Computed values

(110) SiGe surface (space group C2/c, #15), hydrogen-terminated film, 9.9 Å thick by DFT-PBEsol -> nucleus-to-nucleus film thickness excluding hydrogen atoms 9.349 Å, minimum pair distance r$_{min}$ (H atoms omitted) 2.346 Å
(11$\bar{2}$0) Sn$_3$Ge surface (space group P3m1, #156), hydrogen-terminated film, 4.5 Å thick by DFT-PBE -> nucleus-to-nucleus film thickness excluding hydrogen atoms 2.270 Å, minimum pair distance r$_{min}$ (H atoms omitted) 2.647 Å
(001) diamond cubic elemental tin surface, hydrogen-terminated film, 5.0 Å thick by DFT-PBE -> nucleus-to-nucleus film thickness excluding hydrogen atoms 3.192 Å, minimum pair distance r$_{min}$ (H atoms omitted) 2.837 Å
(11$\bar{2}$0) SiSn surface (space group P3m1, #156), hydrogen-terminated film, 6.4 Å thick by DFT-PBE -> nucleus-to-nucleus film thickness excluding hydrogen atoms 4.729 Å, minimum pair distance r$_{min}$ (H atoms omitted) 2.391 Å